DFT results

Ta2AlC MAX phase, Sn substituting for Al, 1-in-8 replacement by r²SCAN => substitution energy 0.89 eV
Ta-V-Sn compound Ta5VSn2 [P-4m2], In substituting for Sn, 1-in-8 replacement by r²SCAN+SOC (remark: doubtful: it includes the strain energy of another functional's geometry) => substitution energy 0.69 eV
MgPbSe2 [C2/m], Br substituting for Se (next to 3 Mg and 3 Pb), 1 in 16 by HSE (remark: doubtful: it includes the strain energy of another functional's geometry) => substitution energy 0.57 eV
niobium zinc tin carbide (Nb4ZnSnC2) [P-6m2], Cu substituting for Zn, 1-in-4 replacement by GGA-PBEsol => substitution energy 0.68 eV
Bi2Ge3O9 [P63/m], In substituting for Ge, 1 in 6 by DFT-LDA (remark: doubtful: it includes the strain energy of another functional's geometry) => substitution energy 2.60 eV
BeSnPAs [I2_12_12_1], Ge substituting for Sn, 1-in-8 replacement by SevenNet-0 (machine-learned potential) => substitution energy -0.06 eV
Zn3SSeTe [Pm], Sb substituting for Te (site 1 of 2), 1-in-4 replacement by HSE (remark: doubtful: it includes the strain energy of another functional's geometry) => substitution energy 1.88 eV
zinc silicate [I-42d], Na substituting for Si, 1-in-6 replacement by r²SCAN => substitution energy 11.14 eV
cubic BaSnO3 [Pm-3m], Cu substituting for Sn, 1 in 7 by PET-OMat-S (machine-learned potential) => substitution energy 5.51 eV
Ta-Nb-Ru-Co compound Ta2Nb2RuCo7 [C2/m], Pt substituting for Co (site 3 of 4), 1-in-21 replacement by r²SCAN => substitution energy -0.69 eV
Sr-Pt-Zn compound SrPt2Zn3 [P6/mmm], Zr substituting for Sr, 1-in-6 replacement by r²SCAN => substitution energy 0.57 eV
In6N4PAs [P3m1], C substituting for N (site 3 of 4), 1-in-12 replacement by DFT-LDA (remark: doubtful: it includes the strain energy of another functional's geometry) => substitution energy 2.83 eV
In2Se5 [P1], Bi substituting for Se (site 4 of 5), 1 in 20 by HSE06+D3(BJ) (remark: doubtful: it includes the strain energy of another functional's geometry) => substitution energy 1.04 eV
rocksalt indium monoselenide, Lu substituting for In, 1-in-16 replacement by r²SCAN-L (remark: doubtful: it includes the strain energy of another functional's geometry) => substitution energy -2.88 eV
V-Ir-Zn compound V2Ir9Zn [P4/mmm], Cr substituting for vanadium, 1-in-8 replacement by r²SCAN => substitution energy 1.54 eV
Ca2PtAu [Amm2], Ni substituting for Pt, 1 in 6 by GGA-PBEsol => substitution energy 1.57 eV
chalcopyrite MgSiP2 [I-42d], S substituting for P, 1 in 20 by r²SCAN => substitution energy 0.38 eV
wolframite-type scandium niobate, Er substituting for Sc, 1-in-4 replacement by GGA-PBEsol => substitution energy 0.44 eV
Zn-In compound ZnIn2 [Fm-3m], Sn substituting for In, 1-in-16 replacement by vdW-DF-cx (remark: doubtful: it includes the strain energy of another functional's geometry) => substitution energy 0.02 eV
Ag2HgGeSe3Te [Cm], Cu substituting for Ag, 1-in-8 replacement by r²SCAN => substitution energy -0.11 eV
chalcopyrite copper gallium sulfide, Na substituting for Ga, 1-in-8 replacement by SOGGA => substitution energy 1.29 eV
NaScPb2O6 [R3], In substituting for Pb (site 1 of 2), 1 in 6 by GGA-PBEsol => substitution energy -0.04 eV
indium antimonide-IV [Cmcm], Cu substituting for In (site 2 of 2), 1-in-12 replacement by AM05 (remark: doubtful: it includes the strain energy of another functional's geometry) => substitution energy 1.11 eV
calcium niobium platinum germanide (Ca2NbPt3Ge4) [C222], Si substituting for Ge (site 3 of 3), 1-in-12 replacement by GGA-PBEsol => substitution energy -0.26 eV
Bi3Te2S [P-3m1], Nb substituting for Bi (next to 3 S), 1-in-18 replacement by r²SCAN (remark: doubtful: it includes the strain energy of another functional's geometry) => substitution energy -0.42 eV
niobium manganese selenide (Nb3MnSe6) [P6_322], Ti substituting for Nb (site 2 of 2), 1-in-12 replacement by GGA-PBEsol => substitution energy -0.35 eV
Nb4AlC2P [P-6m2], Ge substituting for Al, 1-in-4 replacement by HSE => substitution energy 0.08 eV
SrYF5 [C2/c], Ti substituting for Y, 1 in 4 by PET-OMat-S (machine-learned potential) => substitution energy 3.90 eV
AlB2-type magnesium diboride, Ni substituting for Mg, 1-in-8 replacement by r²SCAN => substitution energy 0.77 eV
calcium scandium gold selenide (CaScAuSe3) [P2_1/m], K substituting for Ca, 1-in-4 replacement by HSE => substitution energy 1.98 eV
magnesium tin indium sulfide (MgSnIn4S8) [R3m], Pb substituting for In (6-fold site), 1-in-8 replacement by HSE (remark: doubtful: it includes the strain energy of another functional's geometry) => substitution energy 0.66 eV
Heusler NbNi2Ga [Fm-3m], Ta substituting for Nb, 1-in-8 replacement by GGA-PBEsol => substitution energy -0.03 eV